First-principles data

crystal  symmetry  measured  functional  remark  formation energy [eV per atom]
GaCr7  I4/mmm  -  r2SCAN meta-GGA  doubtful  -0.03
Ge2Sn7C3  Cm  -  optB88-vdW  doubtful: it includes the strain energy of another functional's geometry  0.55
Mo2Ti3HfGe4  Amm2  -  r2SCAN meta-GGA  -  -0.61
TlNbHf2  Cmcm  -  PET-OMat-S (machine-learned potential)  -  0.03
cubic perovskite strontium metasilicate  -  SrSiO3 (C2/c): formation enthalpy = -1601 kJ/mol (298 K)  RPA@r2SCAN  -  -3.06
CdZnNi2Mg4Ba2  P4mm  -  HSE06 hybrid DFT  -  -0.07
Ga4TeSe3  Cm  -  PBEsol+D3  doubtful: it includes the strain energy of another functional's geometry  -0.50
Pb2VLiO6  R3  -  r2SCAN meta-GGA  -  -1.80
Ba2MgBi2  Cmc21  -  r2SCAN meta-GGA  -  -1.03
Pb4GeSe5  I4  -  r2SCAN meta-GGA  -  -0.56
CuSiP2  I-42d  -  HSE06 hybrid DFT  -  -0.10
B4NP2As  P3m1  -  DFT (PBEsol)  -  -0.14